First-principles data

GeSb2STe3 (R3m), sheet, 1 layer
functional: hybrid DFT (HSE06)
calculated band gap: 0.35 eV

2H-tantalum(IV) sulfide (P6_3/mmc), nanosheet, 5 layers
functional: DFT (r2SCAN)
calculated band gap: 0.00 eV

ZrSSe, nanosheet
functional: hybrid DFT (HSE06)
calculated band gap: 1.45 eV

ScGe2SbS5 (P3m1), nanosheet, 1 layer
functional: DFT (LDA)
calculated band gap: 0.91 eV

α-GeTe (R3m)
functional: optB88-vdW
calculated band gap: 0.46 eV
experimental value: optical gap = 0.8 eV (crystalline, approximate absorption edge, probably Burstein-shifted above the true gap)

lutetium trifluoride(10-10) (P-3m1), 13.2 Å film
functional: HSE06@PBE
calculated band gap: 9.91 eV

InGa4P5 (Imm2)
functional: HSE06@PBE
calculated band gap: 1.99 eV

cadmium(II) selenide, slab cut parallel to the (10-10) plane, about 15 Å thick
functional: hybrid DFT (HSE06)
calculated band gap: 1.96 eV